Ta3W5 in Im-3m; DFT (r2SCAN); bulk modulus B0: 275 GPa
Lu3ScS4F4 in I4mm; SevenNet-0+D3(BJ) (machine-learned potential); bulk modulus B0: 115 GPa